Computed values

1. a-InGaZnO₄ (cooling rate 3 K/ps), O atom (bonded to 2 In, 1 Ga and 1 Zn; 3.07 Å from the defect) at an O vacancy holding one H (charge -1; as H on metal; the missing O was bonded to 2 In, 1 Ga and 1 Zn; nearest metals In at 1.3 Å, In at 2.1 Å, Ga at 2.3 Å, Zn at 2.7 Å and Ga at 3.4 Å): DFT (r2SCAN) (remark: not checked against measurements; a learned potential made the glass; metals trap two of the electrons, and in HSE06 such forms are almost never as stable as charge +1; without the cell's charged background, about 0.2 eV higher per unit of positive charge; with the core hole its sign may differ) O 1s binding energy shift without final-state effects, relative to the O average in the defect-free film -0.15 eV, initial-state O 1s core-level binding energy shift relative to the same atom in the defect-free structure -0.12 eV